Bi2RuFeO6 in R3, +1.6% [0001] uniaxial strain by PBEsol => average DOS within approximately ±0.2 eV of the Fermi level 0.699 states/eV per atom, near-E_F spin polarization 18.12 %, largest local magnetic moment (spin contribution) 3.608 μB
Ni3Cu3Sn2 in Pm, -2% [100] uniaxial strain by PBE => average DOS within approximately ±0.2 eV of the Fermi level 0.488 states/eV per atom, ΔE vs. the undeformed cell 1.389 meV atom⁻¹, σ (uniaxial, tension positive) -1.665 GPa
ReSnSe4 in P-6m2 by LDA (VWN) => average DOS within approximately ±0.2 eV of the Fermi level 0.568 states/eV per atom
A-type Pr2O3 by LDA (VWN) => average DOS within approximately ±0.2 eV of the Fermi level 3.517 states/eV per atom, near-E_F spin polarization 100 %, largest local magnetic moment (spin contribution) 1.922 μB
cubic perovskite BaIrO3 by r2SCAN => average DOS within approximately ±0.2 eV of the Fermi level 0.806 states/eV per atom
BaN2 in I4/mmm by PBE => average DOS within approximately ±0.2 eV of the Fermi level 0.593 states/eV per atom, mean Fermi speed 5.127 10⁵ m/s
NiAs-type IrSn by PBEsol => average DOS within approximately ±0.2 eV of the Fermi level 0.409 states/eV per atom, mean Fermi speed 7.494 10⁵ m/s
FeAu2Ni in P4/mmm by WC => average DOS within approximately ±0.2 eV of the Fermi level 0.718 states/eV per atom, mean Fermi speed 3.913 10⁵ m/s, near-E_F spin polarization -45.16 %, largest local magnetic moment (spin contribution) 2.845 μB
CdPbSi in P63/mmc by MS2 (remark: doubtful) => average DOS within approximately ±0.2 eV of the Fermi level 0.464 states/eV per atom
SrGa2 in P6/mmm, +1.6% uniaxial strain along [1-100] by r2SCAN => average DOS within approximately ±0.2 eV of the Fermi level 0.394 states/eV per atom, mean Fermi speed 5.902 10⁵ m/s, ΔE vs. the undeformed cell 2.298 meV atom⁻¹, σ (uniaxial, tension positive) 1.784 GPa
Co2Pd in P-3m1, +1.5% strain along the [0001] axis, no transverse cell relaxation by PBEsol => average DOS within approximately ±0.2 eV of the Fermi level 0.897 states/eV per atom, mean Fermi speed 3.622 10⁵ m/s, near-E_F spin polarization -61.56 %, largest local magnetic moment (spin contribution) 1.795 μB
Ti5Nb in Pmmm, +2.4% biaxial strain in the (010) plane, other dimensions held by PBE => average DOS within approximately ±0.2 eV of the Fermi level 1.872 states/eV per atom, mean in-plane stress σ_∥ (positive = tensile) 5.349 GPa
HfVN2 in Pmmn by r2SCAN => average DOS within approximately ±0.2 eV of the Fermi level 0.437 states/eV per atom, shear modulus (VRH average) 157.5 GPa, aggregate Young's modulus Y (VRH) 400.4 GPa, Voigt-Reuss-Hill Poisson ratio ν_VRH 0.271, polycrystalline longitudinal elastic wave velocity v_l 6.878 km/s, transverse wave speed c_T in a polycrystalline solid 3.853 km/s
TaNbAsP in Imm2, under biaxial strain of -2.4% in the (010) plane by PW91 => average DOS within approximately ±0.2 eV of the Fermi level 0.141 states/eV per atom
face-centered cubic Ru by PBEsol => average DOS within approximately ±0.2 eV of the Fermi level 1.098 states/eV per atom, mean Fermi speed 6.678 10⁵ m/s, shear modulus (VRH average) 203.8 GPa, aggregate Young's modulus Y (VRH) 510.5 GPa, C11 520.0 GPa, C12 255.2 GPa [measured: Ru (P63/mmc): shear modulus = 172.6 GPa; Ru (hcp, P63/mmc): Young's modulus = 422 GPa]
LaFe2P2 in I4/mmm by LDA => average DOS within approximately ±0.2 eV of the Fermi level 0.736 states/eV per atom
hexagonal WC in P-6m2 by rSCAN => average DOS within approximately ±0.2 eV of the Fermi level 0.130 states/eV per atom
fcc Ti by SCAN => average DOS within approximately ±0.2 eV of the Fermi level 1.584 states/eV per atom, mean Fermi speed 3.506 10⁵ m/s, shear modulus (VRH average) 42.54 GPa, aggregate Young's modulus Y (VRH) 114.6 GPa, C11 150.9 GPa, C12 111.8 GPa [measured: Ti (P63/mmc): Young's modulus = 120 GPa (typical value); Ti (α (hcp), P63/mmc): shear modulus = 45.6 GPa (293 K)]
PrFe2GaSb in I4mm by LDA (remark: doubtful) => average DOS within approximately ±0.2 eV of the Fermi level 0.998 states/eV per atom
eta-AuSn4 in Ccce, under biaxial strain of +1.5% in the (010) plane by LDA => average DOS within approximately ±0.2 eV of the Fermi level 0.473 states/eV per atom
CuNiO2 in P4/mmm by LDA (remark: doubtful) => average DOS within approximately ±0.2 eV of the Fermi level 0.785 states/eV per atom, mean Fermi speed 4.400 10⁵ m/s
CoSBr in Pmmn by LDA => average DOS within approximately ±0.2 eV of the Fermi level 0.271 states/eV per atom
AgAlO2 in P4/mmm by PBE+D3(BJ) (remark: doubtful) => average DOS within approximately ±0.2 eV of the Fermi level 0.137 states/eV per atom
NaSn2As2 in R-3m, under biaxial strain of -0.5% in the (0001) plane by PBEsol => average DOS within approximately ±0.2 eV of the Fermi level 0.312 states/eV per atom, ΔE vs. the undeformed cell 0.470 meV atom⁻¹, mean in-plane stress σ_∥ (positive = tensile) -0.560 GPa